Computed values

pristine Ru(0001), reaction HfCp(NMe2)3 → Hf(C5H5)(NMe2)2* + NMe2* (HfCp(NMe2)3 = (cyclopentadienyl)tris(dimethylamido)hafnium) at a full inhibitor layer of HCOOH (bound by HCOOH → CHO2* + ½ H2; 7.6 per nm²), less one molecule per cell,, 1.57 nm² cell / r2SCAN+rVV10 (remark: an unconfirmed saddle; the inhibitors move aside, over an unknown barrier) / qB(reacting Ru, TS) from Bader charge analysis: 0.07 e / qB(reacting Hf, TS) from Bader charge analysis: 2.48 e / qB(reacting N, TS) from Bader charge analysis: -1.12 e
the gas-phase dissociative ionization e⁻ + c-C4F7 → c-C4F6 + F⁺ + 2 e⁻, parent molecule: heptafluorocyclobutyl radical / r2SCAN-D4//ωB97X-D3(BJ) (remark: not checked against measurements) / 0 K thermochemical limit for the reaction: 20.02 eV